DFT results

r²SCAN predicts that a tin atom occupying an aluminum lattice site (Sn_Al) (site 3 of 3) in monoclinic Al3GaIn2N6 in Pm, #6 (substituted fraction x = 1/6) has a lattice parameter a of 4.674 Å, a cell length b of 3.289 Å, a unit cell dimension c of 9.883 Å, a mean distance between the dopant and its 4 nearest neighbours of 2.096 Å and a change in cell volume per atom of 4.382 %. r²SCAN predicts that a cobalt atom occupying a palladium lattice site (Co_Pd) (4-fold site) in hexagonal Al2Pd3Y in P6_3/mmc, #194 (substituted fraction x = 1/24) has a lattice parameter a of 4.317 Å, a unit cell dimension c of 12.68 Å, a mean distance between the dopant and its 4 nearest neighbours of 2.464 Å and a change in cell volume per atom of -0.679 %. PBEsol predicts that an arsenic atom occupying a selenium lattice site (As_Se) (site 2 of 2) in triclinic Cd2SSe in P-1, #2 (substituted fraction x = 1/9) has a lattice parameter a of 3.866 Å, a cell length b of 7.849 Å, a unit cell dimension c of 8.716 Å, a mean distance between the dopant and its 6 nearest neighbours of 2.767 Å and a change in cell volume per atom of -0.077 %. r²SCAN predicts that Y5Pt2Ag in I4/mcm has a lattice parameter a of 7.806 Å and a unit cell dimension c of 13.34 Å. PBEsol predicts that a silver atom occupying an indium lattice site (Ag_In) (site 2 of 2) in InSb-IV in Cmcm, #63 (substituted fraction x = 1/12) has a lattice parameter a of 5.985 Å, a cell length b of 6.101 Å, a unit cell dimension c of 17.68 Å, a mean distance between the dopant and its 8 nearest neighbours of 3.083 Å and a change in cell volume per atom of -1.271 %. r²SCAN predicts that an arsenic atom occupying a sulfur lattice site (As_S) in cubic Cu3SbS4 in P-43m, #215 (dopant: As, 6.25%) has a lattice parameter a of 5.383 Å, a mean distance between the dopant and its 4 nearest neighbours of 2.399 Å and a change in cell volume per atom of 0.692 %. r²SCAN gives a germanium atom occupying an arsenic lattice site (Ge_As) in orthorhombic Al2PAs in Pca2_1, #29 (substituted fraction x = 1/8) a lattice parameter a of 6.845 Å, a cell length b of 6.867 Å, a unit cell dimension c of 6.806 Å, a mean distance between the dopant and its 4 nearest neighbours of 2.489 Å and a change in cell volume per atom of -0.096 %. HSE06 predicts that hexagonal KHBr2 in P6_3/mmc, #194 has a lattice parameter a of 5.178 Å and a unit cell dimension c of 12.88 Å. r²SCAN gives a cadmium atom occupying a zinc lattice site (Cd_Zn) (12-fold site) in monoclinic Zn5YMg7 in C2, #5 (substituted fraction x = 1/10) a lattice parameter a of 10.99 Å, a cell length b of 9.667 Å, a unit cell dimension c of 5.404 Å, a mean distance between the dopant and its 12 nearest neighbours of 3.006 Å and a change in cell volume per atom of 1.601 %. HSE06 gives monoclinic CdMg2O3 in Cc, #9 a lattice parameter a of 5.774 Å, a cell length b of 10.06 Å, a unit cell dimension c of 5.740 Å, a crystallographic density Dx of 4.400 g/cm3, an average distance from each atom to its closest neighbor of 2.005 Å and a cell angle beta (conventional cell) of 108.9 degrees. r²SCAN predicts that a silicon atom occupying a carbon lattice site (Si_C) in orthorhombic AuTi3C in Cmcm, #63 (substituted fraction x = 1/6) has a lattice parameter a of 3.193 Å, a cell length b of 10.99 Å, a unit cell dimension c of 8.582 Å, a mean distance between the dopant and its 6 nearest neighbours of 2.379 Å and a change in cell volume per atom of 3.393 %. r²SCAN gives La2AlSi in Pmc21 a lattice parameter a of 4.162 Å, a cell length b of 6.146 Å and a unit cell dimension c of 8.626 Å. r²SCAN gives a scandium atom occupying a calcium lattice site (Sc_Ca) in tetragonal PtZnCaGe2 in I-4m2, #119 (substituted fraction x = 1/5) a lattice parameter a of 4.128 Å, a unit cell dimension c of 10.68 Å, a mean distance between the dopant and its 16 nearest neighbours of 3.256 Å and a change in cell volume per atom of -1.905 %. r²SCAN gives orthorhombic In3Hf5 in Cmmm, #65 a lattice parameter a of 8.718 Å, a cell length b of 9.001 Å and a unit cell dimension c of 4.409 Å. r²SCAN predicts that monoclinic Co2PtFe2Mn in P2/m, #10 has a lattice parameter a of 4.153 Å, a cell length b of 2.976 Å, a unit cell dimension c of 6.520 Å, a crystallographic density Dx of 10.43 g/cm3, an average distance from each atom to its closest neighbor of 2.466 Å and an average nearest-neighbor distance around Pt (CN = 14) of 2.751 Å. PBEsol gives a silicon atom occupying an aluminum lattice site (Si_Al) in rhombohedral AlCuNi2 in R-3m, #166 (dopant: Si, 12.5%) a lattice parameter a of 2.583 Å, a unit cell dimension c of 47.67 Å, a mean distance between the dopant and its 12 nearest neighbours of 2.530 Å and a change in cell volume per atom of -0.626 %.